DFT results

compound  symmetry  method  remark  magnetic moment per atom [μB/atom]
Ce2Ir3PdSi4  P-4m2  PBEsol  doubtful  0.07